With HSE06, we obtain for a (11$\bar{2}$0) slab of AgSb$_{3}$ [R$\bar{3}$m] (12.6 Å thick layer) a computed energy band gap of 0.00 eV.